First-principles data

Task: estimate the HSEsol result for the (010) surface plane of monoclinic Cu$_2$SiS$_3$ (Cc, No. 9) (d$_{slab}$ = 16.6 Å).
Answer: electron affinity 4.51 eV

Q: What does HSEsol give for the (010) surface plane of ordered Si$_{0.5}$Sn$_{0.5}$ (Pnnm, No. 58) (12.7 Å layer with hydrogen surface passivation)?
A: The electron affinity is 3.35 eV.

Q: What does HSE06 give for the (100) surface plane of Zr$_2$N$_2$O (I4/mmm, No. 139) (d$_{slab}$ = 6.0 Å)?
A: The electron affinity is 1.81 eV.

Task: estimate the HSE06 result for the (010) surface plane of anticotunnite lithium sulfide (d$_{slab}$ = 3.8 Å).
Answer: electron affinity 1.43 eV

Task: estimate the HSE06 result for the (11-20) surface of SrFeO6I (P312) (10.4 Å film) (remark: not the ground state).
Answer: electron affinity 4.90 eV

Q: What does LDA give for the (100) surface plane of FrAgS (Cmcm, No. 63) (d$_{slab}$ = 10.7 Å)?
A: The electron affinity is 2.88 eV.

Task: estimate the rSCAN result for the (010) surface plane of GaAl$_2$AsSb$_2$ (Cm, No. 8) (d$_{slab}$ = 6.4 Å).
Answer: electron affinity 4.91 eV

Task: estimate the HISS result for the (100) surface plane of Ga$_2$BN$_2$P (Imm2, No. 44) (d$_{slab}$ = 9.6 Å).
Answer: electron affinity 3.23 eV

Task: estimate the r²SCAN result for the (11-20) surface of InAl3P2Sb2 (P3m1) (8.3 Å film).
Answer: electron affinity 3.77 eV

Q: What does r²SCAN give for the (100) surface plane of Li$_2$ZrO$_3$ (lithium zirconate) (Cmmm, No. 65) (d$_{slab}$ = 4.2 Å)?
A: The electron affinity is 1.07 eV.

Task: estimate the TM result for the (110) surface of KBaHgSb (F-43m) (14.4 Å film).
Answer: electron affinity 2.36 eV

Q: What does PBEsol give for a (010) surface slab of CaPb$_2$Te$_3$ (thickness ≈ 10 Å, Sr substituted for the outermost Ca)?
A: The electron affinity is 3.35 eV.